First-principles data

| Crystal | Space group | Case | Theory | Remark | Result | measured |
|---|---|---|---|---|---|---|
| In2NP (11-20) surface | #156 | 3.9 Å slab | PW91 | - | electron affinity 3.72 eV | - |
| TiVC2 | #123 | neutral missing carbon atom (next to 4 Ti and 2 V), 32-site supercell, all Δμ = 0 relative to the elemental phases | PBEsol | - | defect formation energy 0.38 eV | - |
| ZnAsS (010) surface | #62 | 5.5 Å slab | PBEsol | - | work function 4.89 eV | - |
| wurtzite ZnO | P63mc | neutral Zn vacancy, 36-atom cell, Zn-rich | PBE | - | defect formation energy 5.25 eV | - |
| Ti2PtZn (110) surface | #99 | 9.1 Å slab | LDA | - | work function 4.61 eV | - |
| ordered Hf0.5Zr0.5SiO4 | #119 | - | r2SCAN0 | - | calculated widest gap near the Fermi level 7.833 eV; calculated gap between filled and empty levels 7.833 eV | - |
| L12 Ni3Fe (111) surface | - | 6.1 Å slab | PBE | - | surface energy 2.00 J/m2 | - |
| YCd2 (11-20) surface | #191 | 7.4 Å slab | PBE | - | surface energy 1.00 J/m2 | - |
| B2 BeNi (110) surface | - | 3.7 Å slab | PBEsol | - | calculated band gap 0.00 eV | - |
| Sn3Ge3N8 | R-3m | neutral Ge vacancy (6-fold site), 28-atom cell, from the pure elements | revPBE | doubtful: it includes the strain energy of another functional's geometry | defect formation energy 6.10 eV | - |
| ordered InP0.75As0.25 | #38 | - | PBE | - | lattice constant a 4.255 Å; lattice constant b 8.508 Å; lattice constant c 12.02 Å; density 4.785 g/cm³; mean distance to the nearest neighbour 2.592 Å; mean distance from In to its 4 nearest neighbours 2.605 Å | - |
| GeSi2N4 | #9 | neutral missing nitrogen atom (site 2 of 4), cell size N_atoms = 28 | PBEsol | - | mean outward shift of the defect site's first shell of neighbours -0.077 Å; largest shift of a host atom 0.345 Å | - |
| HfSeTe | - | 2D slab, biaxially strained in-plane by +2.4% | r2SCAN | - | electron affinity 4.91 eV | - |
| AsSbSTe2 | #160 | 2D slab, 2L | PBE+D3(BJ) | - | calculated smallest direct gap 0.699 eV | - |
| CuH (10-10) surface | #186 | 12.2 Å slab | HSE03 | - | calculated smallest direct gap 1.762 eV | - |
| GaAl2Sb3 (11-20) surface | #156 | 8.7 Å slab | PBEsol | - | electron affinity 4.17 eV | - |
| Hf3Se5S | #157 | - | PBE+D3(BJ) | doubtful | hole mass (harmonic mean over directions) 0.294 m_e | - |
| rock-salt ZrN | Fm-3m | C substituting for N, 1 in 16 | PET-OMat-S (machine-learned potential) | - | substitution energy 1.47 eV | - |
| In4NPAs2 (11-20) surface | #160 | 8.1 Å slab | PBEsol | - | ionization energy 5.13 eV | - |
| W2Mo | Fmmm | (001) surface, 20.0 Å film | r2SCAN | - | work function 4.83 eV | - |
| MgCdZnO3 (11-20) surface | #156 | 9.3 Å slab | PBEsol | - | electron affinity 4.45 eV | - |
| Ti2SiSn | Pmn21 | (100) surface, 3.8 Å film | PET-MAD-S 1.6 (machine-learned potential) | - | surface energy 1.35 J/m2 | - |
| β-AgMgSb | - | neutral magnesium on the silver site, cell size N_atoms = 24 | PBE | - | density of states within about 0.4 eV of the Fermi level 0.283 states/eV per atom | - |
| Cd4Hg2S3Se3 | #1 | - | r2SCAN | - | lattice constant a 4.269 Å; lattice constant b 6.955 Å; lattice constant c 11.28 Å | - |
| Ti2S3Se | P3m1 | neutral S vacancy (site 3 of 3), 24-atom cell | PBE+D3(BJ) | doubtful | density of states within about 0.4 eV of the Fermi level 0.461 states/eV per atom | - |
| zincblende MgSe (110) surface | - | 6.3 Å slab | PBE+D3(BJ)+SOC | - | electron affinity 3.29 eV | - |
| rocksalt BaO | - | - | HSE06 | - | calculated band gap 3.37 eV | band gap = 3.98 eV (NaCl structure, 2 K, direct, at X) |
| CdSb (100) surface | #61 | 12.8 Å slab | LDA | - | electron affinity 4.24 eV | - |
| Ir3Te5Se | #8 | - | r2SCAN | - | density 10.18 g/cm³; mean distance to the nearest neighbour 2.605 Å; lattice constant a 19.81 Å; lattice constant b 3.987 Å; lattice constant c 5.343 Å; β of the conventional cell 91.39 ° | - |
| ordered PdGe0.5Si0.5 (100) surface | #4 | 14.8 Å slab | PBEsol | - | surface energy 0.82 J/m2 | - |
| ordered ZnS0.5Se0.5 | #156 | - | PBE | - | calculated widest gap near the Fermi level 1.276 eV; calculated gap between filled and empty levels 1.276 eV | - |
| ordered MoSe0.75S0.25Te | - | 2D slab | PET-OMAD-S (machine-learned potential) | doubtful: the cell and its end members may not have kept one structure | energy of mixing from MoSTe and MoSeTe as such sheets -1.349 meV/atom | - |